DFT results

| crystal | space group | case | theory | remark | result |
|---|---|---|---|---|---|
| clean (-111) face of ZrO2 in the monoclinic phase | - | Br atom (bonded to 2 Zr of the surface) of reacted SiBr4 (split into Br3Si (on O and Zr) and Br (on Zr)), coverage = 0.75/nm2 | r2SCAN+rVV10 | other products may be lower | shortest Br–Zr_surf bond distance 2.74 angstrom; maximum bond length r_max(Br–Zr_surf) 3.22 angstrom; z − z(top heavy atom of the adsorbate-free surface) 1.1 angstrom |
| (2×1)-reconstructed Si0.5Ge0.5(100) surface with every dimer atom capped by a single Cl | - | one impact of a neutral 25 eV H atom, incident along the surface normal, aim point 0.1 Å from the topmost Si, trajectory 0.64 Å from Cl (1.9 Å above the top) and 0.10 Å from a top Si, T = 0 K, at peak force on the projectile | PBEsol on r2SCAN geometries | not checked against measurements; one trajectory, not a mean | potential energy with respect to the substrate at rest and the projectile at infinite separation 8.97 eV |
| InGaZnO4 | P2/m, no. 10 | H–vacancy complex (H(i)–V(In)), cation-ordered structure, In site coordinated by 6 O, average distance 2.19 Å, total magnetic moment 1 μB for q = +1 and 0 μB for q = 0 | DD-r2SCAN | one charge is never the lowest (negative U) | charge-state transition level (0/+1) referenced to the VBM 2.03 eV; charge-state transition level (0/+1) under the CBM 2.05 eV |
| one S atom on free-standing monolayer h-BN with a four-atom hole (one B and its three neighbours) | - | - | r2SCAN+rVV10 | not checked against measurements; roughly relaxed, and needn't be a minimum or a saddle | energy with respect to the isolated atom, constrained at the neck of the widest channel 1.15 eV |